Rh2Ge in P-62m / OFR2 / electronic density of states near the Fermi level (within about 0.2 eV): 0.867 states/eV per atom